Simulation summary

When NaTi₂S₄ in No. 10 is calculated with r2SCAN+rVV10, the volume per atom is 20 Å^3/atom.
We ran r2SCAN on Ba₂ZrTiO₆ in No. 225 and found that its mass per unit volume is 6.16 g cm⁻³, its energy above the lowest-energy combination of other phases is 1 meV per atom and its cohesive energy is 6.65 eV/atom.
When Fe₇SnN₂ in No. 121 is calculated with r2SCAN, the rms Fermi velocity is 1.95 10⁵ m/s and the ω_p²(majority spin) − ω_p²(minority spin) is 0.0 eV².
We ran r2SCAN on MgMoAs₂ in No. 194 and found that its calculated band gap E_g is 0.2 eV.
When Li3NiSi in R3m is calculated with r2SCAN, the enthalpy of formation is -0.3 eV/atom.
When Na₂NiRhGe₂ in No. 115 is calculated with r2SCAN, the volume per atom is 19 Å^3/atom.
When ScVNi₆ in No. 194 is calculated with r2SCAN (remark: the magnetic order is undecided), the net magnetic moment μ is 0.0 μB/atom.
We ran r2SCAN+rVV10 on CsGeBr3 in P4mm and found that its calculated Kane parameter E_p for the transition across the lowest direct bandgap is 7.98 eV and its calculated optical absorption edge minus bandgap is 0.07 eV.